PBE0-D3(BJ)//ωB97X-D3(BJ) gives gas-phase Pt(PF3)3 fragmentation yielding Pt(PF3)2 and PF3 (remark: not checked against measurements) an energy required to break the bond at T = 0 K of 1.45 eV.

PBEsol ΔSCF on r2SCAN+rVV10 geometries predicts that a surface Si atom (bonded to 3 O, and to O of the adsorbate; 0.6 Å below the adsorbate-free surface's top heavy atom) beside adsorbed atomic O on (0001) surface of α-quartz (SiO2) with 9.7 geminal silanol groups per nm² (adsorbed at an areal density of 0.70/nm²) (remark: its lab check passed, but had no case like this; at best metastable, as a reacted form is lower; a bond of the surface opens) has a Si 2p3/2 binding energy (referenced to the vacuum level of the adsorbate-free surface, calibrated to one measured line) of 108.14 eV and a Si 2p3/2 CLS relative to the substrate component of -0.29 eV.

r2SCAN+rVV10 gives Sr-doped monoclinic HfO2 (P21/c) with Sr on 3.12% of cation sites and charge-compensating vacancies on 1.56% of O sites (epitaxially strained to the (001) plane of the polar phase at +2% biaxial strain, in its own lowest-energy orientation, single Hf31SrO63 SQS) (remark: not checked against measurements) a calculated energy gap (counting any defect levels) of 4.31 eV.

r2SCAN+rVV10 gives the reaction Si-H* + PH3 → Si-PH2* + H2 on dimerized (100) face of Si0.5Ge0.5 (2×1 reconstruction, every dimer atom singly H-terminated) (cell footprint 1.22 nm²) (remark: not checked against measurements; one random arrangement of the alloy) a ΔE, separated reactants → adsorbed products of -0.31 eV, a reaction energy including product desorption, relative to the separated reactants of -0.28 eV and a desorption energy E_des of the gas-phase product of 0.03 eV.

rev-vdW-DF2//r2SCAN+rVV10 gives the reaction Hf(NH3)* + NH3(g) → Hf(NH3)2* at the added Hf atom (originally bonded to 6 F) on HfF4(100) with an extra HfF4 formula unit (simulation cell with a 1.52 nm² cross-section parallel to the surface) (remark: not checked against measurements) a ΔE_rxn for the ligand-uptake step of -1.45 eV.

rev-vdW-DF2 predicts that an ordered monolayer of the thiol C12H26S (R-SH → RS* + H*, R = dodecyl, H* on a surface anion) on bare rutile SnO2(110) (2.33 molecules/nm², 1 per cell) (remark: this kind of calculation missed its lab check; sensitive to the slab's thickness; such changes were mostly too negative) has a work function change upon coating (vacuum level shift, no band bending) of -1.16 eV.

a mean-field microkinetic model on RPBE//rev-vdW-DF2 (worse than guessing on published processes) predicts that thermal AB-cycle ALD of NiSi (A = Ni(CO)4, B = SiH3N(CH3)2) on Ni/Si-terminated NiSi(111) (doses: 10 Pa for 2 s then 100 Pa for 10 s, with 5 s purges) (remark: this model missed its lab check; growth from the precursor alone may be false; the model has no sink for the precursor's carbon, so any that stays limits growth; saturation is unsure, as dense layers rebuild the surface; no growth of NiSi, with solid C favoured; that may be false, as this functional puts deposition too far uphill; not yet steady) has a net Ni atom uptake per ALD cycle at 200 °C of 0.00 atoms/nm² and a net Si atom uptake per ALD cycle at 200 °C of 0.00 atoms/nm².

r2SCAN gives an O atom (bonded to 1 In and 2 Ga; 2.82 Å from the defect) at an O vacancy holding one H (charge -1; as H on metal; the missing O was bonded to 1 In, 2 Ga and 1 Zn; nearest metals Ga at 1.9 Å, Ga at 2.2 Å, In at 2.3 Å, Ga at 2.9 Å and Zn at 3.0 Å) in amorphous InGaZnO4 of low density (4.75 g/cm³) (remark: not checked against measurements; a learned potential made the glass; metals trap two of the electrons, and in HSE06 such forms are almost never as stable as charge +1; without the cell's charged background, about 0.2 eV higher per unit of positive charge; with the core hole its sign may differ) an O 1s BE shift (initial state only) vs. mean O BE of the defect-free film of -0.28 eV and a ΔEB(O 1s, initial state) with respect to the same site in the defect-free cell of -0.23 eV.

B2GP-PLYP-D3(BJ)//ωB97X-D3(BJ) gives the gas-phase dissociative electron attachment e⁻ + BH → B⁻ + H (remark: not checked against measurements) a 0 K thermochemical threshold energy of 3.18 eV.

r2SCAN-D4//rev-vdW-DF2 gives crystalline Si2I6 (4 formula units per primitive unit cell of the Pnma molecular crystal) (remark: the same calculation in rev-vdW-DF2 missed its lab check on differences between like compounds) an E_sub (no ZPE or thermal corrections) of 90.7 kJ mol⁻¹, a molar enthalpy of sublimation at T = 298 K of 85.8 kJ mol⁻¹ and a static sublimation energy (D4 dispersion term only) of 61.1 kJ mol⁻¹.

r2SCAN-D4//ωB97X-D3(BJ) predicts that gaseous Si2F6 (name: hexafluorodisilane) has an adiabatic ionization energy (AIE) of 11.16 eV.

ωB97M-V//r2SCAN+rVV10 gives the reaction [C4H10O3Si]H* + MoO2Cl2 → [C4H10O3Si]MoO2Cl* + HCl at a full inhibitor layer of butyltrihydroxysilane (bound by Si(nBu)(OH)3 + OH* → SiC4H11O3* + H2O; 3.6 per nm²), less one molecule per cell, on amorphous Al2O3 with 7.2×10¹⁴ OH/cm² (cell footprint 1.11 nm²) (remark: not checked against measurements; one patch of a glass that a learned potential made; the reference layer relaxed to a lower form; the separated products may be too high; the slab has a lower form) a reaction energy including product desorption, relative to the separated reactants of -0.05 eV.

binary-encounter-Bethe (BEB) theory on Hartree-Fock orbitals with an ωB97M-V threshold predicts that gaseous WFCl5 (name: pentachlorofluorotungsten) (remark: not checked against measurements; Hartree-Fock's electronic state may differ from DFT's) has a maximum total electron ionization cross section σ_max of 18.6 Å² and an electron energy at the peak of the ionisation cross section of 78 eV.

PBEsol on rescaled r2SCAN geometries predicts that a free-standing 0.5 nm thick (001) film of TiSi [Pnma] (8 atomic layers, both faces Si/Ti-terminated and cut 1.13 Å above the next Si/Ti layer) (remark: this method missed its lab check on elements' work functions) has a WF of 4.12 eV.

r2SCAN predicts that P on O's site in Cu2O [Pn-3m] has a r_min(P–Cu), charge state q = 0 of 2.10 Å, a phosphorus displacement from the lattice site in the 0 charge state of 0.42 Å, a r_min(P–Cu), charge state q = -1 of 2.10 Å and a phosphorus displacement from the lattice site in the -1 charge state of 0.37 Å.

r2SCAN+rVV10 gives a single layer of NbOI2-type NbOI2 (biaxially strained by +2%, initialized in a polar state and then relaxed) (remark: not checked against measurements) a shortest Nb–O bond length for 6-coordinate Nb of 1.80 Å, a longest Nb–O bond length (6-fold coordinated Nb) of 2.17 Å, a shortest Nb–I bond length for 6-coordinate Nb of 2.78 Å and a longest Nb–I bond length (6-fold coordinated Nb) of 2.91 Å.

r2SCAN gives an O atom (bonded to 1 Ga and 2 Zn; 3.23 Å from the defect) at an O vacancy (charge 0; the missing O was bonded to 4 Zn; nearest metals Zn at 1.7 Å, Zn at 1.8 Å, Zn at 2.0 Å, Zn at 2.1 Å and Zn at 2.8 Å) in amorphous 1:1:4 indium-gallium-zinc oxide (remark: such values missed their lab check; a learned potential made the glass) a ¹⁷O quadrupole coupling constant (C_Q) of 3.97 MHz and an electric-field-gradient (EFG) asymmetry η of 0.38.

r2SCAN gives a freestanding (111) thin film (t = 3.07 nm) of cobalt disilicide [#225] (30-atomic-layer slab, Si-terminated on both sides, unrelaxed spacing of 0.77 Å to the subsurface Co layer, T = 300 K, transport along [10-1], projected onto atomic spheres) a layer-resolved ballistic conductance fraction (layer 1 from the top, Si plane) of 1.8 %, a layer-resolved ballistic conductance fraction (layer 2 from the top, Co plane) of 9.6 %, a layer-resolved ballistic conductance fraction (layer 3 from the top, Si plane) of 1.3 %, a layer-resolved ballistic conductance fraction (layer 4 from the top, Si plane) of 1.0 %, a layer-resolved ballistic conductance fraction (layer 5 from the top, Co plane) of 7.7 % and a layer-resolved ballistic conductance fraction (layer 6 from the top, Si plane) of 1.1 %.

r2SCAN+rVV10//rev-vdW-DF2 gives *HCHO → *CH2 + *O on the Al/Ni-terminated NiAl(110) facet (remark: the same calculation in rev-vdW-DF2 missed its lab check) a forward barrier Ea,fwd, referenced to the adsorbed reactant of 0.65 eV and an ETS − E(gas-phase reactant) of -0.75 eV.

r2SCAN+rVV10 gives GaMe3 adsorbed on Si(111), with one CH3 on each top Si atom (coverage 0.87 per nm², intact) a slab deformation energy of 0.00 eV, a distortion energy of the adsorbate, E_dist,ads of 0.01 eV, an E_int between the deformed adsorbate and surface of -0.45 eV and a nonlocal dispersion contribution to the adsorption energy of -0.26 eV.

PBE0-D3(BJ)/SMD//B3LYP-D4 gives the cleavage of the Al–N bond by H2SO4 in water for the Al(OH)2(H2O)-NHAl(OH)2(H2O) cluster model of AlN (pathway with the new ligand coordinating to the metal first, 3 additional explicit waters, preformed etchant complex at 1 mol/L) (remark: this method missed its lab check; the change with temperature is unreliable; the metal has fewer neighbors than in many solids, so may react far more easily than its film; the metal may hold too few waters; ωB97M-V's barriers on metals are below measured ones; forms with a further bridge, which can be much lower, were left out) a log10 of the pseudo-first-order Eyring rate constant per bond in s⁻¹ at 80 °C and 1 mol/L preassociated etchant of 1.2 and a log10 of the pseudo-first-order Eyring rate constant per bond in s⁻¹ at 160 °C and 1 mol/L preassociated etchant of 3.7.

scalar-relativistic r2SCAN predicts that a neutral Cu atom interacting with a neutral Ga atom in vacuum (classical trajectories on the repulsive branch of the lowest potential curve found, Ga impinging on stationary Cu, laboratory impact energy) (remark: not checked against measurements) has a nuclear stopping cross-section Sn(E) at E = 210 eV of 373 eV Å², a nuclear stopping cross-section Sn(E) at E = 629 eV of 713 eV Å², a nuclear stopping cross-section Sn(E) at E = 2097 eV of 1270 eV Å² and a nuclear stopping cross-section Sn(E) at E = 6292 eV of 1930 eV Å².

rev-vdW-DF2 on r2SCAN+rVV10 geometries gives the reaction P=O + NH3 → P(NH2)-OH of one molecule with one P=O bond in borophosphosilicate glass with three B and two P to 14 Si (modelled as Si28B6P4O75) (at one 1.45 Å bond picked as typical, with the attacked P bonded to O at 1.45, O at 1.57, O at 1.57 and O at 1.60 Å, and the double bond's O to 1 P) (remark: the same calculation in r2SCAN+rVV10 missed its lab check on reaction energies; the glass is a bond-switching model) a product-state energy with the free molecule plus empty glass as the zero of energy (negative = more stable) of 0.76 eV.

scalar-relativistic MP2 gives a neutral Si atom interacting with a neutral Sb atom in vacuum (lowest electronic state found, head-on collision, vs. center-of-mass energy) (remark: not checked against measurements) a r_min(E = 1000 eV) of 0.553 Å.